1. B0.938Fe0.062As (F-43m, No. 216), random solid solution: r2SCAN heat of mixing 50.9 meV/atom, regular solution parameter Ω 1.738 eV per shared site, net spin magnetic moment per atom 0.00 Bohr magnetons per atom, density ρ 5.25 g/cm^3, relative volume of mixing ΔV_mix/V_Vegard -0.5 %
2. ZnSn(As0.375P0.625)2 (I-42d, No. 122), random solid solution: r²SCAN+rVV10 heat of mixing 3.8 meV/atom, regular solution parameter Ω 0.033 eV per shared site, density ρ 4.97 g/cm^3, relative volume of mixing ΔV_mix/V_Vegard -0.1 %
3. Mo(S0.743Se0.257)2 (R3m, No. 160), random solid solution: r²SCAN+rVV10 heat of mixing 1.7 meV/atom, regular solution parameter Ω 0.013 eV per shared site, density ρ 5.43 g/cm^3, relative volume of mixing ΔV_mix/V_Vegard 0.6 %
4. WMoC (73.3% W) (P-6m2, No. 187), random solid solution: r2SCAN heat of mixing 0.9 meV/atom, regular solution parameter Ω 0.009 eV per shared site, density ρ 13.77 g/cm^3, relative volume of mixing ΔV_mix/V_Vegard 0.0 %
5. Lu2RuTiO7 (Fd-3m, No. 227), random solid solution: r2SCAN heat of mixing 9.0 meV/atom, regular solution parameter Ω 0.199 eV per shared site, net spin magnetic moment per atom 0.00 Bohr magnetons per atom, density ρ 8.05 g/cm^3, relative volume of mixing ΔV_mix/V_Vegard 0.1 %
6. Cu2SiSe1.125S1.875 (Cc), random alloy: r2SCAN heat of mixing 8.5 meV/atom, regular solution parameter Ω 0.072 eV per shared site, density ρ 4.53 g/cm^3, relative volume of mixing ΔV_mix/V_Vegard -0.1 %
7. V0.5Cr0.5 (Im-3m), random alloy: r2SCAN heat of mixing 45.3 meV/atom, regular solution parameter Ω 0.181 eV per shared site, density ρ 6.67 g/cm^3, relative volume of mixing ΔV_mix/V_Vegard -2.3 %
8. Fe0.5Nb0.5B (Cmcm), random alloy: r2SCAN heat of mixing 142.8 meV/atom, regular solution parameter Ω 1.142 eV per shared site, net spin magnetic moment per atom 0.60 Bohr magnetons per atom, density ρ 7.02 g/cm^3, relative volume of mixing ΔV_mix/V_Vegard 4.4 %
9. Ba0.257Ca0.743F2 (Fm-3m, No. 225), random solid solution: r2SCAN heat of mixing 45.0 meV/atom, regular solution parameter Ω 0.706 eV per shared site, density ρ 3.80 g/cm^3, relative volume of mixing ΔV_mix/V_Vegard 0.8 %
10. Co0.5Fe0.5B (Pnma, No. 62), random solid solution: r2SCAN heat of mixing 31.3 meV/atom, regular solution parameter Ω 0.250 eV per shared site, density ρ 7.23 g/cm^3, relative volume of mixing ΔV_mix/V_Vegard -0.2 %
11. Ga0.867Ru0.133Sb (F-43m, No. 216), random solid solution: r²SCAN+rVV10 heat of mixing 33.0 meV/atom, regular solution parameter Ω 0.570 eV per shared site, density ρ 5.80 g/cm^3, relative volume of mixing ΔV_mix/V_Vegard 0.3 %
12. Bi1.889Au0.111Se3 (R-3m), random alloy: r²SCAN+rVV10 (remark: The cell didn't keep the structure that is given, since its atoms moved up to 1.3 Å from their sites, so its values are those of a distorted form; Its Au was calculated without spin, though such an ion may have a moment. In our three tests the state with spin was the lower, so these values may be a wrong state's) heat of mixing 25.7 meV/atom, regular solution parameter Ω 1.224 eV per shared site, density ρ 7.56 g/cm^3, relative volume of mixing ΔV_mix/V_Vegard 0.6 %
13. Hg0.745Mg0.255S (F-43m), random alloy: r²SCAN+rVV10 heat of mixing 6.0 meV/atom, regular solution parameter Ω 0.063 eV per shared site, density ρ 6.30 g/cm^3, relative volume of mixing ΔV_mix/V_Vegard -0.2 %
14. Pt(Te0.74Se0.26)2 (P-3m1, No. 164), random solid solution: r²SCAN+rVV10 heat of mixing 17.1 meV/atom, regular solution parameter Ω 0.134 eV per shared site, density ρ 9.81 g/cm^3, relative volume of mixing ΔV_mix/V_Vegard 0.1 %
15. Ni0.492Rh0.508 (Fm-3m), random alloy: r2SCAN heat of mixing 36.0 meV/atom, regular solution parameter Ω 0.144 eV per shared site, net spin magnetic moment per atom 0.75 Bohr magnetons per atom, density ρ 10.85 g/cm^3, relative volume of mixing ΔV_mix/V_Vegard 2.8 %
16. Y5.333Sc0.667WO12 (R-3, No. 148), random solid solution: r2SCAN heat of mixing 4.9 meV/atom, regular solution parameter Ω 0.157 eV per shared site, density ρ 5.79 g/cm^3, relative volume of mixing ΔV_mix/V_Vegard 0.3 %
17. ScAlN (92.3% Sc) (Fm-3m, No. 225), random solid solution: r2SCAN heat of mixing 35.3 meV/atom, regular solution parameter Ω 0.993 eV per shared site, density ρ 4.28 g/cm^3, relative volume of mixing ΔV_mix/V_Vegard 0.5 %
18. Mo0.641W0.359S2 (R3m, No. 160), random solid solution: r²SCAN+rVV10 heat of mixing -1.5 meV/atom, regular solution parameter Ω -0.020 eV per shared site, density ρ 5.87 g/cm^3, relative volume of mixing ΔV_mix/V_Vegard 0.0 %
19. Cd0.5Mg0.5CN2 (R-3m, No. 166), random solid solution: r2SCAN heat of mixing 7.9 meV/atom, regular solution parameter Ω 0.126 eV per shared site, density ρ 3.75 g/cm^3, relative volume of mixing ΔV_mix/V_Vegard 0.1 %
20. MnPt0.25Ir0.75 (P4/mmm), random alloy: r2SCAN heat of mixing 27.4 meV/atom, regular solution parameter Ω 0.292 eV per shared site, net spin magnetic moment per atom 0.00 Bohr magnetons per atom, density ρ 14.87 g/cm^3, relative volume of mixing ΔV_mix/V_Vegard 0.1 %
21. Zn0.636Cd0.364S (F-43m), random alloy: r2SCAN heat of mixing 15.9 meV/atom, regular solution parameter Ω 0.138 eV per shared site, density ρ 4.42 g/cm^3, relative volume of mixing ΔV_mix/V_Vegard -0.2 %
22. MgGe0.375Si0.625As2 (I-42d, No. 122), random solid solution: r2SCAN heat of mixing 0.5 meV/atom, regular solution parameter Ω 0.009 eV per shared site, density ρ 3.81 g/cm^3, relative volume of mixing ΔV_mix/V_Vegard 0.0 %
23. LuDyO3 (Ia-3, No. 206), random solid solution: r2SCAN heat of mixing 2.7 meV/atom, regular solution parameter Ω 0.027 eV per shared site, density ρ 8.90 g/cm^3, relative volume of mixing ΔV_mix/V_Vegard 0.0 %
24. Bi2O2.625S0.375 (P2_1/c, No. 14), random solid solution: r2SCAN (remark: The cell didn't keep the structure that is given, since its atoms moved up to 1.0 Å from their sites, so its values are those of a distorted form) heat of mixing 41.2 meV/atom, regular solution parameter Ω 0.628 eV per shared site, density ρ 8.58 g/cm^3, relative volume of mixing ΔV_mix/V_Vegard 2.4 %
25. AgIn0.75Ga0.25Se2 (I-42d, No. 122), random solid solution: r²SCAN+rVV10 heat of mixing 2.2 meV/atom, regular solution parameter Ω 0.046 eV per shared site, density ρ 5.73 g/cm^3, relative volume of mixing ΔV_mix/V_Vegard -0.1 %
26. Sc0.25Y0.75VO4 (I4_1/amd, No. 141), random solid solution: r2SCAN heat of mixing 6.2 meV/atom, regular solution parameter Ω 0.200 eV per shared site, density ρ 4.14 g/cm^3, relative volume of mixing ΔV_mix/V_Vegard 0.1 %
27. Zn0.857Ge0.143Te (F-43m), random alloy: r²SCAN+rVV10 heat of mixing 16.4 meV/atom, regular solution parameter Ω 0.269 eV per shared site, density ρ 5.58 g/cm^3, relative volume of mixing ΔV_mix/V_Vegard -1.3 %
28. Cd0.938Fe0.062Se (P63mc), random alloy: r²SCAN+rVV10 heat of mixing 4.0 meV/atom, regular solution parameter Ω 0.137 eV per shared site, net spin magnetic moment per atom 0.00 Bohr magnetons per atom, density ρ 5.57 g/cm^3, relative volume of mixing ΔV_mix/V_Vegard 0.1 %
29. Cr0.75Mn0.25B4 (Pnnm), random alloy: r2SCAN heat of mixing 1.6 meV/atom, regular solution parameter Ω 0.042 eV per shared site, density ρ 4.39 g/cm^3, relative volume of mixing ΔV_mix/V_Vegard -0.1 %
30. Zn0.938Cr0.062O (P6_3mc, No. 186), random solid solution: r2SCAN heat of mixing 13.0 meV/atom, regular solution parameter Ω 0.442 eV per shared site, density ρ 5.64 g/cm^3, relative volume of mixing ΔV_mix/V_Vegard 0.9 %
31. GaPAs (63.6% As) (F-43m, No. 216), random solid solution: r2SCAN heat of mixing 5.7 meV/atom, regular solution parameter Ω 0.049 eV per shared site, density ρ 4.90 g/cm^3, relative volume of mixing ΔV_mix/V_Vegard -0.1 %
32. Hf0.75Zr0.25SiO4 (I41/amd), random alloy: r2SCAN heat of mixing 0.1 meV/atom, regular solution parameter Ω 0.004 eV per shared site, density ρ 6.36 g/cm^3, relative volume of mixing ΔV_mix/V_Vegard 0.0 %